Relaxed structures from a DFT study of these cases, among others:
- the reaction H(surface) + HCl(g) → Cl(surface) + H2(g) on Si(100)-(2×1), with one H on each dimer atom, after replacing 0.8 H per nm² by Cl
- the reaction H(surface) + 1/2 Cl2(g) → Cl(surface) + 1/2 H2(g) on Si(100)-(2×1), with one H on each dimer atom, after replacing 0.8 H per nm² by Cl
- the removal of one surface atom as SiCl(g) on Si(100)-(2×1), with one H on each dimer atom, after replacing 0.8 H per nm² by Cl
- the removal of one surface atom as SiH(g) on Si(100)-(2×1), with one H on each dimer atom
- the reaction H(surface) + HCl(g) → Cl(surface) + H2(g) on Si(100)-(2×1), with one H on each dimer atom, after replacing 1.7 H per nm² by Cl
- the reaction H(surface) + 1/2 Cl2(g) → Cl(surface) + 1/2 H2(g) on Si(100)-(2×1), with one H on each dimer atom, after replacing 1.7 H per nm² by Cl
- the removal of one surface atom as SiCl(g) on Si(100)-(2×1), with one H on each dimer atom, after replacing 1.7 H per nm² by Cl
- the removal of one surface atom as SiCl2(g) on Si(100)-(2×1), with one H on each dimer atom, after replacing 1.7 H per nm² by Cl

They can include metastable forms and reference structures, such as a clean host or a free molecule. Learned potentials proposed many of the starting structures, and made any amorphous part.

The surface at one coverage (ClH23Si56), relaxed in r2SCAN+rVV10 with the first 32 atoms held:
80
Lattice="10.8715 0 0 0 10.8715 0 0 0 30" pbc="T T F"
H 0.806 0.806 2.006
H 6.239 0.804 2
H 1.912 1.912 2.006
H 7.35 1.914 2
H 3.524 3.524 2.006
H 8.957 3.522 2
H 4.63 4.63 2.006
H 10.068 4.632 2
H 0.804 6.239 2
H 6.242 6.242 2.006
H 7.348 7.348 2.006
H 1.914 7.35 2
H 3.522 8.957 2
H 8.959 8.959 2.006
H 4.632 10.068 2
H 10.066 10.066 2.006
Si 0 0 2.928
Si 5.436 0 2.928
Si 2.718 2.718 2.928
Si 8.154 2.718 2.928
Si 0 5.436 2.928
Si 5.436 5.436 2.928
Si 2.718 8.154 2.928
Si 8.154 8.154 2.928
Si 4.077 1.359 4.287
Si 9.513 1.359 4.287
Si 1.359 4.077 4.287
Si 6.795 4.077 4.287
Si 4.077 6.795 4.287
Si 9.513 6.795 4.287
Si 1.359 9.513 4.287
Si 6.795 9.513 4.287
Si 8.13 0.024 5.644
Si 5.458 2.695 5.643
Si 10.848 2.742 5.643
Si 8.177 5.413 5.643
Si 2.694 5.459 5.644
Si 0.023 8.132 5.643
Si 5.413 8.177 5.644
Si 2.743 10.847 5.643
Si 1.36 1.358 6.913
Si 4.077 4.077 6.917
Si 6.795 6.795 6.918
Si 9.512 9.513 6.917
Si 6.793 1.359 7.082
Si 9.512 4.077 7.083
Si 1.359 6.796 7.082
Si 4.078 9.511 7.086
Si 2.72 2.712 8.229
Si 5.436 5.435 8.232
Si 8.155 8.153 8.232
Si 0.006 10.87 8.229
Si 8.148 2.721 8.481
Si 10.868 5.441 8.481
Si 2.72 8.15 8.485
Si 5.439 10.87 8.485
Si 9.579 1.277 9.714
Si 4.003 1.433 9.725
Si 1.439 4.01 9.713
Si 6.716 4.154 9.727
Si 4.154 6.714 9.726
Si 9.434 6.872 9.727
Si 6.874 9.434 9.726
Si 1.283 9.585 9.725
Si 2.215 0.502 10.941
Si 0.51 2.207 10.906
Si 4.928 3.223 10.947
Si 3.225 4.926 10.948
Si 7.648 5.94 10.949
Si 5.945 7.644 10.944
Si 10.366 8.66 10.947
Si 8.663 10.363 10.948
H 2.564 0.151 12.348
H 5.305 2.842 12.34
H 2.838 5.303 12.338
H 8.026 5.56 12.341
H 5.564 8.023 12.337
H 10.745 8.281 12.34
H 8.285 10.749 12.338
Cl 10.836 2.753 12.842

The surface at one coverage (Cl2H22Si56), relaxed in r2SCAN+rVV10 with the first 32 atoms held:
80
Lattice="10.8715 0 0 0 10.8715 0 0 0 30" pbc="T T F"
H 0.806 0.806 2.006
H 6.239 0.804 2
H 1.912 1.912 2.006
H 7.35 1.914 2
H 3.524 3.524 2.006
H 8.957 3.522 2
H 4.63 4.63 2.006
H 10.068 4.632 2
H 0.804 6.239 2
H 6.242 6.242 2.006
H 7.348 7.348 2.006
H 1.914 7.35 2
H 3.522 8.957 2
H 8.959 8.959 2.006
H 4.632 10.068 2
H 10.066 10.066 2.006
Si 0 0 2.928
Si 5.436 0 2.928
Si 2.718 2.718 2.928
Si 8.154 2.718 2.928
Si 0 5.436 2.928
Si 5.436 5.436 2.928
Si 2.718 8.154 2.928
Si 8.154 8.154 2.928
Si 4.077 1.359 4.287
Si 9.513 1.359 4.287
Si 1.359 4.077 4.287
Si 6.795 4.077 4.287
Si 4.077 6.795 4.287
Si 9.513 6.795 4.287
Si 1.359 9.513 4.287
Si 6.795 9.513 4.287
Si 8.129 0.025 5.643
Si 5.458 2.696 5.644
Si 10.848 2.74 5.643
Si 8.177 5.414 5.643
Si 2.696 5.458 5.644
Si 0.025 8.129 5.643
Si 5.414 8.177 5.643
Si 2.74 10.848 5.643
Si 1.359 1.359 6.919
Si 4.077 4.077 6.92
Si 6.795 6.795 6.919
Si 9.512 9.513 6.91
Si 6.793 1.361 7.085
Si 9.512 4.077 7.08
Si 1.36 6.793 7.085
Si 4.077 9.512 7.08
Si 2.718 2.717 8.235
Si 5.437 5.436 8.235
Si 8.159 8.158 8.23
Si 10.868 10.867 8.23
Si 5.428 0.004 8.481
Si 8.149 2.726 8.481
Si 0.005 5.427 8.481
Si 2.727 8.149 8.481
Si 9.59 1.296 9.715
Si 3.996 1.435 9.73
Si 1.436 3.995 9.73
Si 6.717 4.156 9.73
Si 4.157 6.716 9.73
Si 9.435 6.856 9.715
Si 6.857 9.434 9.715
Si 1.296 9.589 9.715
Si 3.225 4.927 10.949
Si 10.369 8.655 10.906
Si 8.658 10.367 10.905
Si 2.209 0.504 10.953
Si 0.506 2.207 10.952
Si 4.93 3.223 10.951
Si 7.649 5.944 10.953
Si 5.946 7.647 10.951
H 2.586 0.114 12.342
H 0.117 2.584 12.341
H 5.309 2.842 12.342
H 2.846 5.306 12.341
H 8.037 5.564 12.342
H 5.568 8.034 12.34
Cl 8.153 0 12.855
Cl 0.004 8.149 12.856

The surface at one coverage (Cl4H20Si56), relaxed in r2SCAN+rVV10 with the first 32 atoms held:
80
Lattice="10.8715 0 0 0 10.8715 0 0 0 30" pbc="T T F"
H 0.806 0.806 2.006
H 6.239 0.804 2
H 1.912 1.912 2.006
H 7.35 1.914 2
H 3.524 3.524 2.006
H 8.957 3.522 2
H 4.63 4.63 2.006
H 10.068 4.632 2
H 0.804 6.239 2
H 6.242 6.242 2.006
H 7.348 7.348 2.006
H 1.914 7.35 2
H 3.522 8.957 2
H 8.959 8.959 2.006
H 4.632 10.068 2
H 10.066 10.066 2.006
Si 0 0 2.928
Si 5.436 0 2.928
Si 2.718 2.718 2.928
Si 8.154 2.718 2.928
Si 0 5.436 2.928
Si 5.436 5.436 2.928
Si 2.718 8.154 2.928
Si 8.154 8.154 2.928
Si 4.077 1.359 4.287
Si 9.513 1.359 4.287
Si 1.359 4.077 4.287
Si 6.795 4.077 4.287
Si 4.077 6.795 4.287
Si 9.513 6.795 4.287
Si 1.359 9.513 4.287
Si 6.795 9.513 4.287
Si 8.132 0.022 5.642
Si 5.457 2.697 5.643
Si 10.848 2.742 5.644
Si 8.177 5.412 5.644
Si 2.696 5.457 5.643
Si 0.021 8.133 5.643
Si 5.411 8.178 5.644
Si 2.742 10.848 5.644
Si 1.359 1.359 6.916
Si 4.076 4.077 6.923
Si 6.795 6.795 6.915
Si 9.512 9.514 6.923
Si 6.795 1.359 7.075
Si 9.512 4.077 7.086
Si 1.359 6.795 7.075
Si 4.077 9.513 7.086
Si 0.003 0.005 8.237
Si 2.713 2.715 8.237
Si 5.438 5.441 8.236
Si 8.149 8.151 8.236
Si 5.441 0.004 8.479
Si 8.149 2.713 8.479
Si 0.005 5.44 8.479
Si 2.713 8.149 8.479
Si 9.575 1.279 9.726
Si 4.015 1.439 9.723
Si 1.438 4.014 9.726
Si 6.713 4.139 9.721
Si 4.138 6.713 9.725
Si 9.45 6.876 9.722
Si 6.876 9.451 9.725
Si 1.278 9.575 9.723
Si 2.215 0.502 10.914
Si 0.505 2.212 10.919
Si 7.65 5.938 10.912
Si 5.941 7.648 10.914
Si 4.928 3.226 10.962
Si 3.224 4.927 10.964
Si 10.364 8.661 10.963
Si 8.662 10.364 10.964
H 5.313 2.837 12.347
H 2.837 5.313 12.349
H 10.752 8.274 12.348
H 8.276 10.75 12.35
Cl 2.707 0.01 12.864
Cl 0.032 2.689 12.878
Cl 8.143 5.444 12.86
Cl 5.454 8.137 12.865

The surface at one coverage (Cl6H18Si56), relaxed in r2SCAN+rVV10 with the first 32 atoms held:
80
Lattice="10.8715 0 0 0 10.8715 0 0 0 30" pbc="T T F"
H 0.806 0.806 2.006
H 6.239 0.804 2
H 1.912 1.912 2.006
H 7.35 1.914 2
H 3.524 3.524 2.006
H 8.957 3.522 2
H 4.63 4.63 2.006
H 10.068 4.632 2
H 0.804 6.239 2
H 6.242 6.242 2.006
H 7.348 7.348 2.006
H 1.914 7.35 2
H 3.522 8.957 2
H 8.959 8.959 2.006
H 4.632 10.068 2
H 10.066 10.066 2.006
Si 0 0 2.928
Si 5.436 0 2.928
Si 2.718 2.718 2.928
Si 8.154 2.718 2.928
Si 0 5.436 2.928
Si 5.436 5.436 2.928
Si 2.718 8.154 2.928
Si 8.154 8.154 2.928
Si 4.077 1.359 4.287
Si 9.513 1.359 4.287
Si 1.359 4.077 4.287
Si 6.795 4.077 4.287
Si 4.077 6.795 4.287
Si 9.513 6.795 4.287
Si 1.359 9.513 4.287
Si 6.795 9.513 4.287
Si 8.132 0.024 5.644
Si 5.458 2.694 5.644
Si 10.851 2.739 5.644
Si 8.176 5.413 5.642
Si 2.694 5.458 5.644
Si 0.024 8.132 5.644
Si 5.413 8.176 5.642
Si 2.739 10.851 5.644
Si 1.359 1.359 6.927
Si 4.075 4.075 6.919
Si 6.795 6.795 6.917
Si 9.514 9.514 6.919
Si 6.795 1.359 7.083
Si 9.513 4.076 7.077
Si 1.359 6.795 7.083
Si 4.076 9.513 7.077
Si 2.72 2.719 8.246
Si 5.434 5.434 8.232
Si 8.156 8.155 8.232
Si 10.87 10.87 8.246
Si 8.152 2.724 8.477
Si 10.865 5.437 8.477
Si 2.725 8.152 8.477
Si 5.438 10.864 8.477
Si 9.575 1.294 9.727
Si 4.014 1.423 9.726
Si 1.423 4.013 9.726
Si 6.731 4.161 9.72
Si 4.162 6.73 9.72
Si 9.428 6.858 9.72
Si 6.859 9.427 9.721
Si 1.294 9.575 9.726
Si 2.217 0.5 10.937
Si 0.503 2.214 10.936
Si 4.94 3.228 10.925
Si 3.229 4.938 10.925
Si 10.361 8.649 10.926
Si 8.651 10.359 10.925
Si 7.647 5.941 10.965
Si 5.944 7.645 10.964
H 8.038 5.549 12.347
H 5.553 8.035 12.346
Cl 10.86 2.73 12.867
Cl 5.466 2.768 12.868
Cl 2.77 5.464 12.867
Cl 10.822 8.122 12.868
Cl 8.126 10.818 12.867
Cl 2.734 10.854 12.867

The surface at one coverage (Cl8H16Si56), relaxed in r2SCAN+rVV10 with the first 32 atoms held:
80
Lattice="10.8715 0 0 0 10.8715 0 0 0 30" pbc="T T F"
H 0.806 0.806 2.006
H 6.239 0.804 2
H 1.912 1.912 2.006
H 7.35 1.914 2
H 3.524 3.524 2.006
H 8.957 3.522 2
H 4.63 4.63 2.006
H 10.068 4.632 2
H 0.804 6.239 2
H 6.242 6.242 2.006
H 7.348 7.348 2.006
H 1.914 7.35 2
H 3.522 8.957 2
H 8.959 8.959 2.006
H 4.632 10.068 2
H 10.066 10.066 2.006
Si 0 0 2.928
Si 5.436 0 2.928
Si 2.718 2.718 2.928
Si 8.154 2.718 2.928
Si 0 5.436 2.928
Si 5.436 5.436 2.928
Si 2.718 8.154 2.928
Si 8.154 8.154 2.928
Si 4.077 1.359 4.287
Si 9.513 1.359 4.287
Si 1.359 4.077 4.287
Si 6.795 4.077 4.287
Si 4.077 6.795 4.287
Si 9.513 6.795 4.287
Si 1.359 9.513 4.287
Si 6.795 9.513 4.287
Si 8.132 0.022 5.644
Si 5.458 2.696 5.644
Si 10.85 2.74 5.644
Si 8.176 5.414 5.644
Si 2.696 5.458 5.644
Si 0.022 8.132 5.644
Si 5.414 8.175 5.644
Si 2.74 10.85 5.644
Si 1.359 1.359 6.922
Si 4.077 4.077 6.922
Si 6.795 6.795 6.922
Si 9.513 9.513 6.922
Si 6.795 1.359 7.078
Si 9.513 4.077 7.078
Si 1.359 6.795 7.078
Si 4.077 9.512 7.078
Si 0.001 0 8.243
Si 2.719 2.718 8.243
Si 5.436 5.436 8.243
Si 8.154 8.153 8.243
Si 5.436 -0.001 8.474
Si 8.154 2.717 8.474
Si 0 5.435 8.474
Si 2.718 8.153 8.474
Si 9.578 1.292 9.724
Si 4.011 1.424 9.724
Si 1.425 4.01 9.724
Si 6.729 4.142 9.724
Si 4.143 6.728 9.724
Si 9.447 6.86 9.724
Si 6.86 9.446 9.724
Si 1.293 9.578 9.724
Si 2.216 0.502 10.938
Si 0.505 2.212 10.936
Si 4.933 3.22 10.938
Si 3.222 4.93 10.936
Si 7.651 5.938 10.938
Si 5.94 7.648 10.937
Si 10.369 8.656 10.938
Si 8.658 10.366 10.937
Cl 2.714 0.004 12.872
Cl 0.009 2.708 12.871
Cl 5.432 2.722 12.872
Cl 2.727 5.426 12.871
Cl 8.149 5.441 12.872
Cl 5.444 8.145 12.872
Cl 10.867 8.158 12.872
Cl 8.162 10.862 12.872
